Calculated properties

Formula	Symmetry	Functional	Remark	Result
Ba2Bi2O5	P21/c	r²SCAN	-	shear modulus of elasticity 25 GPa; elastic modulus 64 GPa
ZnInGaO$_4$	P2/m	r²SCAN	-	mean atomic volume 11.7 Å3/atom
Sc5GeS5	C2/m	r²SCAN	-	specific surface energy of the easiest face in its most favourable termination 0.62 J/m²; WF of the most easily formed facet in its most stable termination 3.74 eV
NaGdCd$_{10}$O$_8$S$_4$	P1	HSEsol	the magnetic order is undecided	max. atomic moment 6.83 μ_B; J$_s$ 0.18 T; energy of the lowest non-ferromagnetic order relative to the ferromagnetic state 0.0 meV per magnetic atom
ErCu4Ag	F-43m, No. 216	r²SCAN	4f moments left out	total magnetic moment per atom 0.00 Bohr magnetons per atom
Li$_2$Te$_2$O$_5$	P2$_1$	r²SCAN	-	formation energy from the elements -1.47 eV atom⁻¹
SrLaAlGeO$_6$ (111) surface	P4$_2$/mmc	r²SCAN	-	surface energy γ 1.55 J/m²
Eu$_4$MgC$_3$P$_2$ (010) surface	Pnma	r²SCAN	on (010), N next to Eu, H to Eu and P	r2SCAN NH$_3$* dissociation barrier 0.52 eV; r2SCAN saddle-point energy for NH$_3$ dissociation -0.48 eV; dissociative chemisorption energy of NH$_3$ with fragments on neighbouring sites at the r²SCAN level -0.91 eV
Sc$_2$Zr$_3$Ir$_3$Cu$_2$Sn$_2$Sb$_3$	R3m	r2SCANh	-	calculated E$_{gap}$ 1.18 eV
Hg$_2$Br$_3$F	C2/m	HSE06	-	calculated E$_{gap}$ 3.25 eV
Rb$_2$BeZnAs$_2$	Pccm	HSE06+D3	-	mean atomic volume 22.6 Å3/atom
Pt$_5$AlSi (111) surface	P4/mmm	r²SCAN	-	surface energy γ 1.90 J/m²